Calculations on tetragonal W2FePt9 [P4/mmm, No. 123] with DFT (PBEsol) yield a lowest optical phonon at the zone centre (negative if imaginary) of 60.80 cm⁻¹.